Computed values

HfZrGe4 in #38, 1 + 1 superlattice
functional: r2SCAN
cell volume per atom: 18.0 Å^3/atom

RhSnPb in Pba2, 2 + 2 superlattice
functional: WC
DOS within ~0.4 eV of E_F: 0.452 states/eV per atom

Zr8Co2IrPt in #90, 2 + 2 superlattice
functional: PET-OMat-S (machine-learned potential)
compression modulus: 121 GPa

TiRu3Al2 in #65
functional: optB88-vdW
DOS within ~0.4 eV of E_F: 0.694 states/eV per atom

TaIr2 in #65
functional: r2SCAN
a-axis length: 3.933 Å
b lattice parameter: 12.05 Å
c lattice constant: 3.870 Å
calculated density: 20.47 g cm⁻³
average nearest-neighbor distance: 2.726 Å
mean interatomic distance between iridium and its 12 nearest neighbouring atoms: 2.779 Å

TaSeS in #166, 4 + 4 superlattice
functional: MS-B86bl
calculated bandgap energy: 0.00 eV
expt.: TaSeS (phase not stated): band gap = 0 eV (a metal, no gap)

U2CuNiP4 in #115, 1 + 1 superlattice
functional: HSE06
calculated bandgap energy: 0.00 eV

Sr2MnZnO2Se2 in #156
functional: rSCAN
net magnetization: 0.62 Bohr magnetons per atom

Ba2SbSnAs in #11
functional: optPBE-vdW
cell volume per atom: 39.6 Å^3/atom

Zr4C in #221
functional: LDA
DOS within ~0.4 eV of E_F: 1.076 states/eV per atom

MoWCr2Ni2 in #51, 2 + 2 superlattice
functional: PET-OMat-S (machine-learned potential)
shear modulus (VRH average): 101.2 GPa
isotropic Young's modulus in the Voigt–Reuss–Hill (VRH) scheme: 266.6 GPa
isotropic Poisson ratio (VRH): 0.317
polycrystalline longitudinal sound velocity: 5.856 km s⁻¹
transverse acoustic velocity v_T in polycrystalline form: 3.034 km s⁻¹
Debye temperature (elastic): 434.4 K

Pd3Cd in #194
functional: r2SCAN
DOS within ~0.4 eV of E_F: 0.802 states/eV per atom

KCuC2 in P42/mmc
functional: PBEsol
lowest photon energy hν with α ≥ 10 μm⁻¹: 2.249 eV
reflectance at 589 nm: 21.43 %
real refractive index (589 nm): 2.705
extinction coefficient at 589 nm: 0.210
real refractive index (193 nm): 1.523
extinction coefficient at 193 nm: 0.571

NaAgCu2Zr2S6 in #38, 1 + 1 superlattice
functional: PET-OMAD-S (machine-learned potential)
highest phonon frequency at q = 0 for the cell used in the calculation: 328.9 cm-1

MgHgS2 in #122
functional: r2SCAN
enthalpy of formation: -0.92 eV per atom

ZrCuSiAs-type LaZnAsO in #129
functional: SevenNet-l3i5 (machine-learned potential)
cell volume per atom: 19.4 Å^3/atom